{"compound": "c-In2O3", "system": "zinc on the indium site (ZnIn), charge state 0, total spin 1/2, In site with CN = 6 (avg. In–O 2.19 Å), point group ≈ C2", "method": "DD-PBE0 on HSE06 geometries", "remark": "a lower, rearranged state exists", "net spin on all the In atoms [electrons]": -0.02, "net spin on all the O atoms [electrons]": 1.02, "net spin on all the Zn atoms [electrons]": 0.01}
{"compound": "zinc-blende InP", "space_group": "F-43m", "system": "vacancy of P, charge 0, spin 1/2, about D2d symmetry", "method": "DD-PBE0 on HSE06 geometries", "remark": "this charge is never the stable one; a mean over unlike nuclei or directions", "net spin on all the In atoms [electrons]": 0.58, "net spin on all the P atoms [electrons]": 0.42}
{"compound": "diamond cubic Si", "space_group": "Fd-3m, no. 227", "system": "substitutional indium paired with substitutional indium (InSi–InSi), S = 1/2 center, net charge -1, point symmetry ~D3d", "method": "DD-PBE0 on HSE06 geometries", "net spin on all the In atoms [electrons]": 0.47, "net spin on all the Si atoms [electrons]": 0.53}